Computed values

Crystal	Space group	System	Functional	Remark	Result
Sc4Pt2PdLi	R-3m, no. 166	in the Sc4Pt2PdCu lattice	PBEsol	-	electronic density of states near the Fermi level (within about 0.2 eV) 0.805 states/eV per atom
BrI	P63/mmc, no. 194	-	r2SCAN+D3(BJ)	-	electronic density of states near the Fermi level (within about 0.2 eV) 1.140 states/eV per atom; mean carrier speed at the Fermi energy 1.604 10⁵ m/s; relative energy E_rel (reference: Cmcm structure) 452.5 meV/atom
Cd5ZnSSe5	P3m1	-3% biaxial strain in the (0001) plane	HSE06	-	perpendicular strain ε_⊥ along the (0001) normal 2.422 %
Mn4FeRu3Ni4Al4	P-43m, no. 215	-	r²SCAN	-	formation energy per atom -0.44 eV per atom
Mg5BeNiSe8	Immm, no. 71	-	r²SCAN	-	average volume per atom 20.4 Å^3/atom
Zr2FeN	P63/mmc	-	PBEsol	-	net magnetization 0.20 Bohr magnetons per atom
YTiZr6Cu4	I4mm, no. 107	-	HSE06	-	average volume per atom 19.6 Å^3/atom
face-centered cubic aluminium	-	sheared by +1.12% between the [001] and [110] axes	r²SCAN	-	average nearest-neighbor distance 2.813 Å; shortest Al–neighbor distance in the first coordination shell 2.813 Å; first-shell Al bond distance (max.) 2.836 Å
CrIr2	C2/m, no. 12	-	r²SCAN	-	bulk modulus 349 GPa
AgTlVF6	F-43m, no. 216	-	LDA+U	-	average volume per atom 16.0 Å^3/atom
La2NiCdO6	R3	R3 order with 43% unlike pairs	LDA (VWN)	doubtful: it includes the strain energy of another functional's geometry	energy difference ΔE with respect to the R-3 arrangement having 57% dissimilar-atom pairs 86.51 meV/atom
BaBi2O4	R-3m, no. 166	-	HSE06+D3	-	calculated minimum vertical band gap 3.759 eV; arithmetic mean of the Voigt and Reuss shear moduli 8.21 GPa; Young's modulus E in the Hill approximation 23.17 GPa; elastic stiffness constant C11 108.4 GPa; elastic stiffness constant C12 93.60 GPa; elastic stiffness constant C13 17.33 GPa